First-principles data

FeZrHfGe2 (space group C2/m) by r²SCAN → electric field gradient V_zz at Hf -5.56 ×10²¹ V/m², hafnium electric field gradient (EFG) asymmetry parameter 0.39, size of the Hf NMR quadrupolar coupling C_Q 453 MHz, max. NQR freq. (Hf) 95.6 MHz, electric field gradient V_zz at Zr 3.64 ×10²¹ V/m², zirconium electric field gradient (EFG) asymmetry parameter 0.66
GeTaF7 (space group P21) by r2SCAN+rVV10 → electric field gradient V_zz at Ge -11.1 ×10²¹ V/m², germanium electric field gradient (EFG) asymmetry parameter 0.15, size of the Ge NMR quadrupolar coupling C_Q 52.7 MHz, max. NQR freq. (Ge) 8.76 MHz, electric field gradient V_zz at Ta 29.0 ×10²¹ V/m², tantalum electric field gradient (EFG) asymmetry parameter 0.52
Ga2NiCe (space group Cmmm) by r²SCAN → electric field gradient V_zz at Ni -3.25 ×10²¹ V/m², nickel electric field gradient (EFG) asymmetry parameter 0.16, size of the Ni NMR quadrupolar coupling C_Q 12.7 MHz, max. NQR freq. (Ni) 6.39 MHz
Zn3Ag6Sr2 (space group R-3c) by r²SCAN → electric field gradient V_zz at Sr 1.92 ×10²¹ V/m², strontium electric field gradient (EFG) asymmetry parameter 0.00, size of the Sr NMR quadrupolar coupling C_Q 14.1 MHz, max. NQR freq. (Sr) 2.36 MHz, electric field gradient V_zz at Ag 8.30 ×10²¹ V/m², silver electric field gradient (EFG) asymmetry parameter 0.78